DFT results

Li2AgSn (space group Fm-3m) by HSE06 hybrid DFT => formation energy -0.30 eV/atom
Mg3CdSe2Te2 (space group R3m) by DFT (PBEsol) => volume 30.0 Å³/atom
VPtGa2 (space group P4/mmm) by DFT (PBEsol) => volume 14.1 Å³/atom
AgAl3As2Te2 (space group P-4m2) by PBEsol+D3(BJ) => bulk modulus 65 GPa
Ba4Si2Se7S (space group Pm) by DFT (PBEsol) => formation energy -1.51 eV/atom
Si2Ge3C (space group Imm2) by r2SCAN meta-GGA => lowest optical phonon at the zone centre (negative if imaginary) 106.1 cm⁻¹
LaAuAgGe2 (space group I-4m2) by r2SCAN meta-GGA => density of states within about 0.2 eV of the Fermi level 0.262 states/eV per atom, Drude plasma energy (mean over directions) 4.426 eV, Drude plasma energy (in the basal plane) 4.445 eV, Drude plasma energy (along c) 4.389 eV, resistivity times mean free path, ρλ (mean over directions) 19.96 10⁻¹⁶ Ω m², resistivity times mean free path, ρλ (in the basal plane) 20.93 10⁻¹⁶ Ω m²
Y4HfZrN6 (space group C2/m) by HSEsol+SOC => density of states within about 0.4 eV of the Fermi level 0.157 states/eV per atom
chalcopyrite copper indium diselenide, biaxial ε∥ = +1.6%, (110) plane by PET-OMat-S (machine-learned potential) => lowest optical phonon at the zone centre (negative if imaginary) 55.46 cm⁻¹
NbReSeTe3 (space group P3m1) by r2SCAN+rVV10 => spin polarisation near the Fermi level -11.31 %
NbPd (space group P4/nmm) by HSE06 hybrid DFT => volume 16.4 Å³/atom
In2AlGaP3As (space group Cm), biaxially strained by +1% in the (010) plane, cell otherwise fixed by r2SCAN meta-GGA (remark: without LO-TO splitting) => highest zone-center phonon frequency 389 cm-1